First-principles data

amorphous InGaZnO4 with 6.9 OH per nm², surface Zn atom (bonded to 4 O; 1.9 Å below the adsorbate-free surface's top heavy atom) beside reacted SiCl4 (split into Cl3Si (on O) and Cl (on Ga)), coverage 0.86 per nm²; r2SCAN+rVV10 (remark: one small patch, and a learned potential made the glass; the surface is metastable, as it has a lower form; other products may be lower); d_min(Zn–O): 1.90 Å; d_max(Zn–O): 2.23 Å
hydroxylated wurtzite ZnO(0001), with 5.6 bridging OH per nm², surface Zn atom (bonded to 4 O, and to O of the adsorbate; 1.1 Å below the adsorbate-free surface's top heavy atom) beside intact adsorbed MoO2Cl2, coverage 0.92 per nm²; r2SCAN+rVV10 (remark: the slab has an unscreened polarization field; partly dissociated, with a bond stretched by over 18%; a bond of the surface opens); d_min(Zn–O): 1.98 Å; d_max(Zn–O): 2.21 Å; bond length between surface Zn and adsorbate O: 2.07 Å